DFT (PBEsol) run on amorphous SiO2 with 4.1 OH per nm², band of the O-H stretch of hydrogen-bonded OH bonded to Si (one mode per cell) at the reacting site after the step O-H* + O-Si(nPr)Cl2* → (O)2Si(nPr)Cl* + HCl (earlier: Si(nPr)Cl3 binds at O-H and loses Cl as HCl), 1.5 nm² cell (remark: not checked against measurements; one small patch, and a learned potential made the glass; the product may have lower forms; rough, from few k-points) finished: sum of the two in-plane components of the infrared intensity per cell = 1300 km/mol
HSE06 hybrid DFT run on monoclinic HfO2, substitutional Rh on the Hf site (Rh_Hf), charge -2, spin 1/2, about C1 symmetry, nucleus: Rh with 5 O at 2.02 to 2.20 Å, part of the defect and with the most spin finished: net spin within the atom's Voronoi cell = 0.817 electrons, PAW-sphere s spin population of the atom = 0.005 electrons, integrated p spin density inside the atomic PAW sphere = 0.002 electrons, integrated d spin density inside the atomic PAW sphere = 0.784 electrons